{"compound": "ZrTiGe2Si2(100) surface", "space_group": "C2", "system": "t_film = 8.7 Å", "method": "DFT-PBEsol", "electron work function [eV]": 4.1}
{"compound": "CaN2(100) surface", "space_group": "I4/mmm", "system": "t_film = 8.9 Å", "method": "DFT-r2SCAN", "electron work function [eV]": 2.5}
{"compound": "Ge2PBr", "system": "Li incorporated on the Ge sublattice (Li_Ge) (3-fold site) in a sheet, doped with 6.25% lithium", "method": "DFT-PBE", "electron work function [eV]": 5.5}
{"compound": "CrAsSe4", "space_group": "P2/m", "system": "two-dimensional (2D) nanosheet, number of layers: 2", "method": "DFT (LDA)", "electron work function [eV]": 5.9}
{"compound": "CuHFCl", "space_group": "R3m", "system": "two-dimensional (2D) nanosheet, number of layers: 2", "method": "PBE+D3(BJ)", "remark": "doubtful", "electron work function [eV]": 9.2}
{"compound": "hexagonal MnSb(11-20) surface", "system": "t_film = 4.1 Å", "method": "DFT-PBE", "electron work function [eV]": 4.4}
{"compound": "TaW2", "system": "(10-10) slab, slab thickness ca. 8 Å, Miller indices {211} in the underlying cubic lattice, Re substitution at the outermost W positions", "method": "DFT-r2SCAN", "electron work function [eV]": 4.7}
{"compound": "FeSb2", "system": "(010) slab, thickness ≈ 13 Å, As substituted for the outermost Sb", "method": "DFT-PBEsol", "electron work function [eV]": 4.6}
{"compound": "ZrTiSi2(100) surface", "space_group": "Pmn21", "system": "t_film = 7.5 Å", "method": "WC", "electron work function [eV]": 3.5}
{"compound": "Pt2GeSi(100) surface", "space_group": "Pmn21", "system": "t_film = 5.5 Å", "method": "optB88-vdW", "electron work function [eV]": 5.0}
{"compound": "Ni2GeSi(001) surface", "space_group": "P21/m", "system": "t_film = 11.3 Å", "method": "DFT-r2SCAN", "electron work function [eV]": 4.6}
{"compound": "SnGe(100) surface", "space_group": "Fmmm", "system": "t_film = 8.2 Å", "method": "DFT-PBE", "electron work function [eV]": 4.2}
{"compound": "MnP-type PdSi(001) surface", "system": "t_film = 15.4 Å", "method": "WC", "electron work function [eV]": 4.6}
{"compound": "PdCuSn2(010) surface", "space_group": "Pnnm", "system": "t_film = 7.0 Å", "method": "DFT-PBE", "electron work function [eV]": 4.1}
{"compound": "MoReS4", "space_group": "Pmma", "system": "two-dimensional (2D) nanosheet, layer number N = 1", "method": "DFT (LDA)", "electron work function [eV]": 4.8}
{"compound": "D1a MoNi4(110) surface", "system": "t_film = 4.1 Å", "method": "DFT-PBE", "electron work function [eV]": 4.6}
{"compound": "Zr2Fe", "space_group": "I4/mcm", "system": "(101) surface, 8.3 Å film", "method": "DFT-PBEsol", "electron work function [eV]": 3.8}
{"compound": "PdAl", "system": "(001) slab, thickness ≈ 7 Å, Ge substituted for the outermost Al", "method": "RPBE", "electron work function [eV]": 4.2}
{"compound": "TiTaAl4(010) surface", "space_group": "Amm2", "system": "t_film = 3.9 Å", "method": "DFT-PBE", "electron work function [eV]": 4.2}
{"compound": "rocksalt YSb(001) surface", "system": "t_film = 15.3 Å", "method": "DFT-PBEsol", "electron work function [eV]": 4.2}
{"compound": "TiVSi4(110) surface", "space_group": "F222", "system": "t_film = 4.1 Å", "method": "DFT-PBE", "electron work function [eV]": 3.9}
{"compound": "InSbSe2Te", "system": "Sn incorporated on the Sb sublattice (Sn_Sb) in a sheet, doped with 25% tin", "method": "DFT-PBEsol", "remark": "doubtful", "electron work function [eV]": 5.2}
{"compound": "VSnH(11-20) surface", "space_group": "P-6m2", "system": "t_film = 8.1 Å", "method": "DFT-PBEsol", "electron work function [eV]": 4.2}
{"compound": "IrO2(100) surface", "space_group": "P42/mnm", "system": "t_film = 9.1 Å", "method": "DFT-PBE", "electron work function [eV]": 6.4}
{"compound": "GaSBr", "system": "As substituting for S in a sheet, 12.5% As", "method": "PBEsol+D3(BJ)", "electron work function [eV]": 5.9}
{"compound": "ScNbGa2", "system": "(110) slab, ≈8-Å-thick layer", "method": "DFT-r2SCAN", "electron work function [eV]": 3.8}
{"compound": "W3Mo(010) surface", "space_group": "Cmmm", "system": "t_film = 4.5 Å", "method": "DFT-PBEsol", "electron work function [eV]": 4.6}
{"compound": "TaWMo", "system": "(100) slab, ~8 Å thick, indexed on the ordered crystal's axes, outermost Mo replaced by Re", "method": "DFT-PBEsol", "electron work function [eV]": 4.2}
{"compound": "CoAs", "space_group": "Pnma", "system": "(010) surface, 5.2 Å film", "method": "DFT-PBE", "electron work function [eV]": 4.8}
{"compound": "NbAs(100) surface", "space_group": "I41md", "system": "t_film = 8.6 Å", "method": "DFT-PBE", "electron work function [eV]": 4.6}
{"compound": "MoP", "space_group": "P-6m2", "system": "(11-20) surface, 11.2 Å film", "method": "DFT (LDA)", "electron work function [eV]": 4.8}
{"compound": "TiVTe4", "space_group": "P2/m", "system": "two-dimensional (2D) nanosheet, number of layers: 2", "method": "DFT-HSE06", "remark": "doubtful: this k-mesh is coarse for a metal", "electron work function [eV]": 5.1}